Computed values

hafnium oxide HfO₂ (space group #29), tungsten atom occupying a hafnium lattice site, charge -2, spin 1, about C1 symmetry, nucleus: O with 3 Hf at 2.12 to 2.24 Å and 1 W at 2.20 Å, 2.2 Å from the atom with the most spin
functional: HSE
remark: this charge is never the stable one; the electron may be partly the host's own
isotropic ¹⁷O hyperfine coupling a: -5.19 MHz
axial ¹⁷O hyperfine coupling b (A∥ = a + 2b): 2.22 MHz
quadrupole coupling eQVzz/h of ¹⁷O: 1.42 MHz
field-gradient asymmetry η: 0.89
net spin on the atom (in its Voronoi cell): 0.073 electrons
net s spin on the atom (in its PAW sphere): 0.001 electrons

α-Al₂O₃ (space group #167), carbon atom occupying an oxygen lattice site next to a calcium atom occupying an aluminum lattice site, charge -1, spin 1, about C1 symmetry, nucleus: O with 3 Al at 1.81 to 1.98 Å and 1 Ca at 2.27 Å, 2.71 Å from the atom with the most spin
functional: DD-PBE0 on HSE06 geometries
isotropic ¹⁷O hyperfine coupling a: -12.9 MHz
axial ¹⁷O hyperfine coupling b (A∥ = a + 2b): -4.13 MHz
quadrupole coupling eQVzz/h of ¹⁷O: 3.19 MHz
net spin on the atom (in its Voronoi cell): 0.047 electrons